Computed values

We ran B2GP-PLYP-D3(BJ)//ωB97X-D3(BJ) on the gas-phase dissociation Nb(NtBu)F → Nb(NtBu) + F (remark: not checked against measurements) and found that its dissociation energy at 0 K is 6.03 eV.
We ran HSE06 ΔSCF on r2SCAN+rVV10 geometries on a surface Al atom (bonded to F and 4 O, and to F of the adsorbate; 3.4 Å below the adsorbate-free surface's top heavy atom) beside reacted SiF4 (split into F3Si (on Al, F and O) and F (on Al)) on a-Al2O3 with F coverage of 7.2 nm⁻² (coverage = 0.90/nm2) (remark: its lab check passed, but had no case like this; one small patch, and a learned potential made the glass; the surface is metastable, as it has a lower form; other products may be lower) and found that its Al 2p3/2 chemical shift referenced to the substrate's own Al 2p3/2 line is 0.45 eV.
When the conversion of adsorbed Mo(CH2CHCH2) and adsorbed oxygen into adsorbed Mo(CH2CCH2) and adsorbed OH on Mo(321) is calculated with harmonic transition-state theory on r2SCAN+rVV10//rev-vdW-DF2 (remark: the same calculation in rev-vdW-DF2 missed its lab check on barriers), the lg(kf/s⁻¹) at 200 °C, site-normalised, unit coverages is -3.7, the lg(kf/s⁻¹) at 300 °C, site-normalised, unit coverages is -0.8, the lg(kf/s⁻¹) at 400 °C, site-normalised, unit coverages is 1.3 and the log10 kb (s⁻¹ per site, unit coverages) at 300 °C is 4.2.
When a Si atom (bonded to 4 N at 1.68 to 1.82 Å; 3.1 Å from the defect's centre; 6.9 Å into the amorphous Si3N4 from the interface) at an N vacancy (charge -1; 4.6 Å into the amorphous Si3N4 from the interface) in a stack of SiO2/Si3N4 stack is calculated with HSE06 (remark: one small model of the interface), the ground-state intrinsic atomic orbital charge q_IAO of Si is 1.50 e.
When interstitial Cr in α-Si3N4 [P31c] (in the growth that favours it most, with chemical potentials relative to the elements of 0 eV for Cr) is calculated with r2SCAN with HSE06 band edges (remark: a lower state may be missing; not checked against measurements), the defect formation energy at the valence band maximum (q = +2) is -2.41 eV, the defect formation energy at the valence band maximum (q = +1) is -0.34 eV, the defect formation energy at the valence band maximum (q = 0) is 5.11 eV, the defect formation energy at the valence band maximum (q = -1) is 10.28 eV, the defect formation energy at the valence band maximum (q = -2) is 15.77 eV and the defect formation energy at the valence band maximum (q = -3) is 21.36 eV.
We ran r²SCAN on the Lu adatom on the Al-terminated C15 Al2Lu(111) surface (most stable termination, unreconstructed) (remark: this method missed its lab check on pure metals' adatoms; uses lower magnetic states in which it wasn't relaxed) and found that its migration barrier is 1.81 eV and its Ea of diffusion, formation energy included, stoichiometric crystal at 300 °C is 2.32 eV.
When the initial uptake of MoCl5 after the inhibitor diethyl disulfide (100 Pa; a full layer wherever it stays) on clean Mo(110) vs. a-Si3N4 bearing 4.3 NH2/nm² and 4.3 NH/nm² (precursor pressure of 10 Pa) is calculated with transition-state theory on optB88-vdW//r2SCAN+rVV10 (no better than guessing on published processes) (remark: r2SCAN+rVV10 missed its lab check on sticking probabilities; first steps on ideal surfaces, not a film's selectivity; one patch of a glass that a learned potential made; the slab has a lower form; this approach missed its lab check on selectivity; uptake on Mo(110) is rough; uptake on Si3N4 may be too high), the log10 of the relative uptake rate on Mo(110) versus Si3N4 at 250 °C is 0.0, the log10 of the relative uptake rate on Mo(110) versus Si3N4 at 400 °C is 0.0 and the log10 of the relative uptake rate on Mo(110) versus Si3N4 at 550 °C is 0.4.
We ran r2SCAN + dilute-defect thermodynamics on hexagonal pentatitanium trisilicide (Ti5Si3) [#193] (Si-rich by 0.2 at.%) (remark: this method missed its lab check on diffusion in compounds; uses lower magnetic states in which it wasn't relaxed) and found that its Arrhenius activation energy of Dc for the Ti antisite-vacancy pair at 300 °C, including defect formation and migration is 9.94 eV, its effective activation energy for divacancy-mediated diffusion along the c axis at 300 °C (formation + migration) is 6.14 eV, its effective activation energy of Si interstitial diffusion along the c axis at 300 °C (formation + migration) is 2.52 eV and its effective activation energy of Ti interstitial diffusion along the c axis at 300 °C (formation + migration) is 4.28 eV.
When Co segregant at the coincidence interface between Rh(111) and β-Si3N4(0001) (areal solute density 1/1.56 nm⁻², commensurate 25:3 surface cells, θ = 30°, ε(Si3N4) = 2%, 2%) is calculated with r²SCAN (remark: this method missed its lab check; an idealized interface, with no sites tried inside the Si3N4; the host has moments that may be an artifact), the free-surface minus interface segregation energy per solute atom (Rice-Wang, negative = embrittling), with the solute on the Rh fracture surface is 0.04 eV and the work of separation with solute minus that without, per area (solute on the Rh side of the fracture) is 0.00 J/m².
When near-interfacial V_O defect with one F atom added, a-HfO2 on a-SiO2 (z = 0.3 Å into amorphous HfO2, with z = 0 at interface 1) is calculated with HISS (remark: one site in one model; its depth differs with its charge; not checked against measurements), the binding energy Eb referenced to an isolated F atom, positive for a bound state, with the defect charge unchanged at +1 is 7.09 eV.
When a (1 1 0) slab of cubic magnesium oxide (MgO) [#225] (slab thickness 16.3 Å, 1×1 surface unit cell, geometry optimized, interplanar distance at the cut 1.48 Å, mixed Mg/O termination on both faces) is calculated with r²SCAN (remark: may be a surface state), the energy to raise an electron from the highest filled state to the vacuum level is 4.83 eV.
We ran r2SCAN ΔSCF on a hydroxyl's O at interstitial H (charge -1; with two electrons trapped on metals) in In-Zn-O in the amorphous phase (In:Zn at. ratio 2:1) (remark: a learned potential made the glass; without the cell's charged background, about 0.2 eV higher per unit of positive charge; most sites may ionize in a larger cell; some sites aren't minima in HSE06; most sites include a lasting rearrangement of the glass; most sites are probably less stable than at charge +1) and found that its O 1s BE shift vs. the defect-free film's O mean (average of 8 sites) is 0.98 eV, its O 1s core-level shift (CLS) from the mean O 1s BE of the defect-free film, minimum across 8 sites is 0.55 eV and its O 1s core-level binding energy shift relative to the O average in the defect-free film (maximum over 8 sites) is 1.33 eV.
We ran r2SCAN+rVV10 on the reaction C5H7O2* + H2O → Hacac + OH* at a full inhibitor layer of acetylacetone (enol) (bound by Hacac → C5H7O2* + ½ H2; 2.5 per nm²) on bare ruthenium(0001) (supercell area of 1.57 nm²) (remark: this method missed its lab check on layers' densities and losses) and found that its reaction energy from the separated reactants to the adsorbed products is -0.28 eV, its ΔE_rxn (separated reactants → separated products) is 1.20 eV and its byproduct desorption energy, E_des is 1.48 eV.
When a freestanding ZrO2 membrane with (101) faces and 6 cation layers, derived from the tetragonal P42/nmc polymorph (indexed on a 3.6 × 3.6 × 5.2 Å cell, bare, doped with 1 La for Zr and 1 interstitial H per 45 Å² cell, dopants in the second cation layer) is calculated with r2SCAN+rVV10 (remark: not checked against measurements; the k-mesh can miss a band edge), the depth of the valence band maximum below the vacuum level of the face near the dopants is 7.02 eV, the ionization potential on the side away from the dopants is 7.01 eV, the EEA at the dopant-side face is 2.95 eV, the E_vac − E_CBM at the far surface is 2.94 eV and the theoretical E_gap (counting any surface states) is 4.07 eV.
When the gas-phase reaction Hf(MeCp)2Me(OMe) + H2O → Hf(MeCp)2(OH)(OMe) + CH4 is calculated with PBE0-D3(BJ) (remark: not checked against measurements), the enthalpy change of the reaction at 298 K is -138.5 kJ/mol and the entropy of reaction at 298 K and 1 bar is -7 J/(mol K).
We ran CCSD(T)//ωB97X-D3(BJ) on the gas-phase dissociative electron attachment e⁻ + GaHI2 → GaI2⁻ + H (remark: not checked against measurements) and found that its minimum energy thermochemically required for the reaction at 0 K is -0.11 eV.
We ran LAK ΔSCF on r2SCAN geometries on a hydroxyl's O at interstitial H (charge +1) in amorphous InGaZnO4 (remark: a learned potential made the glass; some sites aren't minima in HSE06; some sites include a lasting rearrangement of the glass) and found that its dispersion (1 s.d.) of oxygen 1s core-level shifts among 61 sites is 0.41 eV.
We ran r2SCAN + a Boltzmann size-effect model on orthorhombic copper disulfide (CuS2) [#58] (J ⟂ [001] within the (010) surface plane, single crystal, Fuchs-Sondheimer-type diffuse surfaces with p = 0) (remark: not checked against measurements; its bulk resistivity comes from a calculation that missed its lab check) and found that its resistivity at 295 K for a film thickness of 5 nm is 23.2 μΩ·cm, its resistivity at 295 K for a film thickness of 10 nm is 20.2 μΩ·cm and its resistivity at 295 K for a film thickness of 20 nm is 18.6 μΩ·cm.
We ran rev-vdW-DF2 on SiH3CH3 adsorbed on W(110) (remark: this method missed its lab check on binding energies) and found that its Gibbs adsorption energy within the harmonic approximation at 200 °C and 10 Pa is -1.66 eV, its Gibbs adsorption energy within the harmonic approximation at 300 °C and 10 Pa is -1.41 eV and its Gibbs adsorption energy within the harmonic approximation at 400 °C and 10 Pa is -1.16 eV.
When an adatom of S on free-standing monolayer GaS is calculated with rev-vdW-DF2 (remark: the same atoms are lower as another defect; such values missed their lab check), the charge-state transition level (0/−1) referenced to the VBM is 2.72 eV, the charge-state transition level (0/−1) under the CBM is -0.29 eV, the vacuum-aligned ε(0/-1) is -3.73 eV, the charge-state transition level (−1/−2) referenced to the VBM is 2.89 eV, the charge-state transition level (−1/−2) under the CBM is -0.46 eV and the vacuum-aligned ε(-1/-2) is -3.56 eV.
When gaseous Ga(NCO)2 (name: bis(isocyanato)gallium) is calculated with r2SCAN-D4//ωB97X-D3(BJ) (remark: not checked against measurements), the vertical ionization potential is 9.02 eV, the adiabatic ionisation potential (AIP) is 8.17 eV, the vertical electron affinity (VEA) is 2.37 eV, the adiabatic electron affinity (EA_a) is 3.03 eV and the VDE of the anion is 3.62 eV.
When the reaction [C4H9O3P]H* + Ru(EtCp)2 → [C4H9O3P]Ru(EtCp)* + EtCpH (Ru(EtCp)2 = bis(ethylcyclopentadienyl)ruthenium) at a full inhibitor layer of butylphosphonic acid (bound by BuPO3H2 → PC4H10O3* + ½ H2; 5.4 per nm²) on bare Cu(111) (1.48 nm² cell) is calculated with optB88-vdW//r2SCAN+rVV10 (remark: not checked against measurements; from a constrained structure, not a true saddle), the transition-state energy relative to the separated reactants is 6.03 eV and the activation energy from the adsorbed state is 6.84 eV.
When Hf–vacancy pair on the Si sublattice in orthorhombic hafnium disilicide (HfSi2) [#63] is calculated with r²SCAN (remark: not checked against measurements), the migration volume ΔVm (∥ a) is 10.4 Å³, the Vineyard attempt frequency along a is 0.56 THz and the magnitude of the imaginary frequency at the saddle point for migration along a is 3.7 THz.
We ran scalar-relativistic r2SCAN on an isolated Ca⁰–Tc⁰ atom pair (best candidate found for the electronic ground state) and found that its gap from the lowest to the next electron configuration found with the atoms 0.35 Å apart is 0.88 eV, its gap from the lowest to the next electron configuration found with the atoms 0.4 Å apart is 0.14 eV, its gap from the lowest to the next electron configuration found with the atoms 1 Å apart is 0.53 eV, its gap from the lowest to the next electron configuration found with the atoms 1.1 Å apart is 0.63 eV, its gap from the lowest to the next electron configuration found with the atoms 1.2 Å apart is 0.08 eV and its gap from the lowest to the next electron configuration found with the atoms 1.3 Å apart is 0.71 eV.
We ran PBEsol on La2Rh2In [P4/mbm] (r2SCAN structure) and found that its Fermi velocity averaged over the Fermi surface is 3.60 ×10⁵ m/s.
We ran PBEsol ΔSCF on r2SCAN+rVV10 geometries on an Al atom (bonded to 3 Cl) of gaseous aluminium trichloride (AlCl3) (gas phase, single molecule) (remark: its lab check passed, but lacked some of these elements; its calibration, in a metal, may not carry over) and found that its binding energy Eb of the aluminum 2p3/2 level with respect to the vacuum level on a scale anchored to one measured peak is 82.41 eV.
We ran r²SCAN on LuRhIn [Pnma] (r2SCAN structure, axes b < a < c) and found that its ballistic conductance per unit area across the (111) plane is 0.502 ×10¹⁵ S/m².
When Zn- and W-codoped o-ZrO2 (Pca2₁), Zn at 3.12% and W at 3.12% of the cation sublattice (zero external stress, one Zr30ZnWO64 SQS supercell, one domain, index 1 for the long axis and 3 for the polar axis, pointing along P relative to fluorite) is calculated with r2SCAN+rVV10 (remark: not checked against measurements), the elastic stiffness C44 is 83 GPa, the elastic stiffness C55 is 83 GPa and the elastic stiffness C66 is 113 GPa.
When the gas-phase reaction Si(CH3)3(OH) → Si(CH3)2(O) + CH4 is calculated with transition-state theory on PBE0-D3(BJ) with Lindemann falloff (remark: the same calculation in ωB97M-V missed its lab check on main-group rates), the log10 of the pressure-dependent rate constant in s⁻¹ at 300 °C and 100 Pa of N2 is -10.1.
We ran RPBE on r2SCAN+rVV10 geometries on single Pb atom on freestanding monolayer h-BN with a tetravacancy (one N and its three nearest neighbours missing) (remark: not checked against measurements; leaving the opening costs more) and found that its ΔE‡ for passage through the sheet, relative to the landing site is 0.17 eV.
We ran TASK on a silicon dangling bond back-bonded to one oxygen and two germanium atoms near the interface of HfO2/SiO2 on Si0.75Ge0.25(001) biaxially strained to match silicon (d = 0.4 Å from interface 4 into Si0.75Ge0.25, lower Si0.75Ge0.25(001)/SiO2 interface) (remark: one site in one model; the same calculation in HSE06 failed its lab check on Si and SiC) and found that its U_eff (q = 0) is 0.90 eV.
We ran r²SCAN on an O atom (bonded to 2 In and 1 Ga; 2.99 Å from the defect) at an O vacancy (charge +2; the missing O was bonded to 1 In, 1 Ga and 2 Zn; nearest metals Zn at 1.9 Å, In at 2.4 Å, Zn at 2.8 Å, Ga at 2.8 Å and Ga at 3.6 Å) in a-InGaZnO (In:Ga:Zn = 2:1:1) (remark: not checked against measurements; a learned potential made the glass; includes a lasting rearrangement of the glass; without the cell's charged background, about 0.2 eV higher per unit of positive charge; with the core hole its sign may differ) and found that its O 1s BE shift (initial state only) vs. mean O BE of the defect-free film is 0.42 eV and its defect-induced initial-state shift in the O 1s binding energy of the same atom is 0.20 eV.